DFT results

HSE06-D3(BJ)//r2SCAN+rVV10 gives the etch step (*Si)GeBr3 + HCl(g) → *SiH + GeBr3Cl(g) (HCl breaking the last Ge-Si back bond) on Si(111) with a single hydrogen atom chemisorbed on each first-layer silicon atom (computational cell spanning 1.15 nm² in the surface plane) (remark: its k-points omit Γ, so the gap may be too wide) a vacuum-aligned lowest unoccupied level of the product slab, free of gaseous products of -3.42 eV.